Computed values

With ωB97X-D3(BJ), we obtain for the reactant complex of the gas-phase oxidative addition NbCp(CO)3 + H2O → NbHCp(OH)(CO)3 (S = 0) a S − S(separated reactants) at 298 K and 1 bar of -140.8 J/(mol K) and an overall charge on the first reactant's atoms by Hirshfeld (stockholder) partitioning of -0.20 e.
Calculations on the prereactive complex in the gas-phase abstraction reaction of ScBr3 with CH3 forming ScBr2 and CH3Br (multiplicity = 2) with ωB97X-D3(BJ) yield a S − S(separated reactants) at 298 K and 1 bar of -116.3 J/(mol K), a r_Sc–C (extra reactant–reactant bond) of 2.52 Å, an order of the additional scandium-carbon bond between the two reacting species from Mayer analysis of 0.44, an overall charge on the first reactant's atoms by Hirshfeld (stockholder) partitioning of -0.24 e and an integrated spin density on the atoms of reactant 1 of 0.17.